Simulation summary

Compound, Symmetry, Functional, Volume [Å3/atom]
CdPb6STe6, "R3m, #160", PET-MAD-S 1.6 (machine-learned potential), 32.8
TiVPd4 intermetallic, "C2/m, #12", MACE-MPA-0 (machine-learned potential), 15.0